Computed values

Formula, Method, Remark, E_ads (negative if bound) [eV], Formation energy referenced to solid Zn and gas-phase CH4 and H2 [eV]
adsorbed Zn(C2H5)2 on Mo(110), rev-vdW-DF2, "this method missed its lab check; some starts fell apart, so it may be short-lived", -1.69, 2.06